DFT results

1. orthorhombic ScPb₂TaO₆ (Pmm2), -1% uniaxial deformation along [001]: r²SCAN mean electron effective mass 0.34 m_e
2. GaSbP2 (P-4m2): GGA-PBE density 4.129 g/cm³, mean distance to the nearest neighbour 2.485 Å, lattice constant a 3.983 Å, lattice constant c 6.423 Å, mean distance from the Sb site to its 4 nearest neighbours 2.728 Å
3. Li2MnV3O8 (P31c): PBE+U net magnetic moment 0.6 μB/atom
4. NiRu3Al3 (Cm), on the lattice of NiCu3Al3: rSCAN density of states within about 0.2 eV of the Fermi level 0.641 states/eV per atom
5. rhombohedral H₂ZrTeO₆ (R3̄): r²SCAN formation energy -1.6 eV/atom
6. orthorhombic MoCoSi (Amm2), +1% uniaxial deformation along [001]: GGA-PBEsol volume 12 Å³/atom
7. WMo (Amm2), +0.75% uniaxial strain along [010]: r²SCAN density of states within about 0.2 eV of the Fermi level 0.467 states/eV per atom
8. orthorhombic SiO₂ (Fddd), biaxially strained by +0.5% in the (001) plane: non-SCC DFTB (tight binding) energy relative to the unstrained cell 0.276 meV/atom, mean in-plane stress, positive in tension 0.677 GPa
9. cubic Mn₆IrNiN₂ (Fm3̄m): PBE+rVV10L density of states within about 0.2 eV of the Fermi level 1.086 states/eV per atom, spin polarisation near the Fermi level 26.36 %, largest spin moment on one atom 2.734 μB
10. trigonal Zn₄S₃Se (P3m1), +2% uniaxial deformation along [112̄0]: Stillinger-Weber (force field) volume 21 Å³/atom
11. hexagonal Lu₂ZrN₂S₂ (P6̄m2), at the lattice parameters of Y₂ZrN₂S₂: PBE0@PBE calculated band gap 2.7 eV
12. trigonal AgGaS₂ (P3m1): PBE+D3(BJ) formation energy -0.2 eV/atom; vs measured: AgGaS2 (I-42d): formation enthalpy = -302.8 kJ/mol (298 K, EMF)
13. trigonal HfTiVN₃ (P3m1), biaxially strained by +0.8% in the (101̄0) plane: GGA-PBEsol volume 10 Å³/atom
14. tetragonal Mg₅Se₄Te (I4̄m2): HSE calculated smallest direct gap 2.890 eV
15. monoclinic SnGeTe₂ (C2/m), R3̄m ordering: HSE calculated band gap 0.4 eV
16. orthorhombic YAlPAs (Pmm2): GGA-PBEsol mean electron effective mass 0.42 m_e
17. fluorite TiO2 (Fm-3m): PBE+SOC calculated smallest direct gap 1.789 eV; vs measured: TiO2 (anatase, I41/amd): smallest direct gap = 3.5 eV
18. trigonal HfZrS₂Se₂ (P3̄m1): PBE+D3(BJ) lattice constant a 3.675 Å, lattice constant c 11.79 Å, density 5.924 g/cm³, mean distance to the nearest neighbour 2.612 Å, shortest distance from Se to its first shell of neighbours 2.658 Å, longest distance from Se to its first shell of neighbours 2.658 Å
19. rhombohedral Pd₄Se₃S₅ (R3): GGA-PBE density of states within about 0.4 eV of the Fermi level 0.600 states/eV per atom
20. trigonal HfTa₄NbC₆ (P3m1): WC volume 11 Å³/atom
21. orthorhombic Pt₃Zn₃Sn₂ (Pmm2), +2% uniaxial deformation along [100]: MACE-MPA-0 (machine-learned potential) energy relative to the unstrained cell 0.684 meV/atom, uniaxial stress, positive in tension 0.651 GPa
22. NaLaPb2O6 (P4/mmm): MACE-MPA-0 (machine-learned potential) elastic constant C44 37.73 GPa, Poisson's ratio (Hill average) 0.317, longitudinal speed of sound in a polycrystal 5.060 km/s, transverse speed of sound in a polycrystal 2.618 km/s, elastic Debye temperature 351.3 K
23. monoclinic Ca₂GeCrO₅ (Cm): PBE+U lattice constant a 12.72 Å, lattice constant b 7.113 Å, lattice constant c 9.197 Å, β of the conventional cell 114.9 °
24. MgZnO2 (Pmn21): GGA-PBEsol static dielectric constant 8
25. monoclinic Mn₃Fe₃Ga₂ (C2/m), +2.4% (010) biaxial strain, out-of-plane dimension fixed: GGA-PBEsol mean distance to the nearest neighbour 2.524 Å, shortest distance from Fe to its first shell of neighbours 2.525 Å, longest distance from Fe to its first shell of neighbours 2.659 Å
26. rocksalt InN (Fm3̄m), at the lattice parameters of HfN: LDA shear modulus (Hill average) 154.9 GPa, Young's modulus (Hill average) 397.2 GPa, elastic constant C11 525.7 GPa, elastic constant C12 192.6 GPa, elastic constant C44 147.6 GPa
27. hexagonal Ge₃Si (P6̄m2): GFN1-xTB (tight binding) volume 24 Å³/atom
28. monoclinic CdAl₄O₇ (C2/c), +2.4% uniaxial deformation along [100]: r²SCAN longest distance from Al to its first shell of neighbours 1.807 Å, mean transverse strain -0.755 %
29. ReO3-type WO₃, at the lattice parameters of ReO₃: GGA-PBEsol calculated smallest direct gap 1.669 eV; vs measured: unstrained WO3 (P21/c): smallest direct gap = 3.5 eV (direct optical gap, photoelectrochemical)
30. tetragonal MgMnSe₂ (I4₁/amd): GGA-PBE formation energy -0.8 eV/atom
31. monoclinic Sc₄Y₃N₇ (C2/m): GGA-PBEsol lowest optical phonon at the zone centre (negative if imaginary) 142.6 cm⁻¹
32. tetragonal Co₃Pd₃Sb₂ (P4mm), at the lattice parameters of Co₃Ni₃Sb₂: LDA net magnetic moment 0.1 μB/atom